Si-I, manganese–boron defect pair (Mn_i–B_Si), charge 0, spin 2, about Cs symmetry, nucleus: Si with 1 B at 2.08 Å and 3 Si at 2.39 Å, 4.32 Å from the atom with the most spin by DD-PBE0 on HSE06 geometries => atomic spin population (Voronoi partitioning) 0.013 electrons
zinc-blende SiGe [F-43m], Cu on Si's site, an ordered alloy, charge 0, spin 1/2, about Cs symmetry, nucleus: Si with 4 Ge at 2.40 to 2.41 Å, 2.4 Å from the atom with the most spin by PBEsol on HSE06 geometries (remark: not the lowest state that a search found; not HSE06's ground state; probably depends on the cell's size; a mean over unlike nuclei or directions; sensitive to the k-mesh) => atomic spin population (Voronoi partitioning) 0.031 electrons
4H-SiC, boron incorporated on the carbon sublattice, 4H polytype, charge +1, spin 1, on the quasi-cubic site of C, about Cs symmetry, nucleus: Si with 3 C at 1.87 to 1.88 Å and 1 B at 2.01 Å, 2.01 Å from the atom with the most spin by HSE06 (remark: the ground state is unsure) => atomic spin population (Voronoi partitioning) 0.086 electrons, p-orbital spin population in the atom's PAW sphere 0.045 electrons, d-orbital spin population in the atom's PAW sphere 0.019 electrons
β-Si3N4 [P63/m], interstitial Ta, charge +2, spin 3/2, about S6 symmetry, nucleus: Si with 4 N at 1.73 to 1.74 Å, 5.76 Å from the atom with the most spin, mean of 6 alike by r2SCAN on HSE06 geometries => atomic spin population (Voronoi partitioning) 0.001 electrons
ferroelectric orthorhombic HfO2, carbon incorporated on the oxygen sublattice, charge +1, spin 1/2, on the O site with 4 Hf at a mean 2.18 Å, about C1 symmetry, nucleus: Hf with 7 O at 2.04 to 2.25 Å, 4.52 Å from the atom with the most spin by r2SCAN on HSE06 geometries (remark: the electron may be partly the host's own) => atomic spin population (Voronoi partitioning) 0.005 electrons
α-quartz SiO2 [P3221], F on O's site next to interstitial F, charge -1, spin 1/2, about C1 symmetry, nucleus: Si with 3 O at 1.63 to 1.65 Å, with the most spin by PBEsol on HSE06 geometries (remark: this charge is never the stable one) => atomic spin population (Voronoi partitioning) 0.534 electrons
zinc-blende InP, phosphorus–indium divacancy (v_P–v_In), charge +1, spin 1/2, about Cs symmetry, nucleus: In with 4 P at 2.54 to 2.57 Å, 2.56 Å from the atom with the most spin by PBEsol on HSE06 geometries => atomic spin population (Voronoi partitioning) 0.004 electrons
wurtzite AlN, carbon in an interstitial position, charge +1, spin 1/2, about Cs symmetry, nucleus: Al with 4 N at 1.86 to 1.90 Å, 4.46 Å from the atom with the most spin, mean of 2 alike by HSE06 => atomic spin population (Voronoi partitioning) 0.002 electrons, l = 0 projected spin population in the atom's PAW sphere 0.001 electrons, p-orbital spin population in the atom's PAW sphere 0.001 electrons